compound; space group; theory; remark; ΔEf [eV atom⁻¹]
K2AgNbS4; Fddd; GGA-PBE; -; -1.02
LuInScAlO₆; No. 146; BLYP; -; -2.96
Pt6GeGaSi; P-6; GGA-PBEsol; -; -0.51
Ir₄Pd₂ZnCuB₄; No. 1; GGA-PBE; -; -0.27
Hf₂S₃Se; No. 8; r²SCAN+D3(BJ); -; -1.81
PbMgSe₂; No. 166; PET-OMat-S (machine-learned potential); -; -0.87
ScAlInN₃; No. 9; GGA-PBEsol; doubtful: it includes the strain energy of another functional's geometry; -1.06
BaSrF₂Cl₂; No. 74; PBE+SOC; doubtful: it includes the strain energy of another functional's geometry; -3.58
CdSnO3; C2/m; revPBE; -; -1.17
Cd4SSeTe2; Pmm2; LAK; doubtful: it includes the strain energy of another functional's geometry; -0.69
Sn₂Si₆C₇Ge; No. 156; PET-OMAD-S (machine-learned potential); -; 0.21
SnGeF4; C2221; GGA-PBE; -; -2.18